- CeHgSn in P6_3mc: DFT (PBEsol) theoretical E_gap 0.00 eV
- VTi2MoSi8 in P4/mmm: DFT-LDA E_form -0.51 eV/atom
- B2 CoAl in Pm-3m, on the lattice of CoFe: SCAN (remark: doubtful) spin polarisation in the vicinity of the Fermi level 64.34 %
- SiGe in P-3m1: PW91 average volume per atom 22.4 A^3/atom
- BInSb2 in P-4m2, biaxial ε∥ = -2%, (001) plane: DFT (PBE) (remark: without LO-TO splitting) highest phonon wavenumber at q = 0 (without LO–TO splitting) 488 cm⁻¹
- MgZnSe2 in P3m1: PET-OMat-S+D3(BJ) (machine-learned potential) wavenumber of the lowest-lying optical phonon at the Brillouin zone centre (negative if imaginary) 49.22 cm⁻¹
- MoN2Zr in R-3m, biaxial ε∥ = +1.5%, (0001) plane: PET-MAD-S 1.6 (machine-learned potential) E_strain 5.364 meV atom⁻¹, average in-plane normal stress (+ tensile, − compressive) 5.256 GPa
- SnGe3 in P63mc, -0.5% biaxial strain in the (0001) plane: DFT (r2SCAN) wavenumber of the lowest-lying optical phonon at the Brillouin zone centre (negative if imaginary) 41.41 cm⁻¹